Simulation summary

DFT-LDA gives MgSc2Fe [P4/mmm] (-1% biaxial strain in the (001) plane) (remark: doubtful) a mean Fermi velocity of 3.714 10⁵ m/s.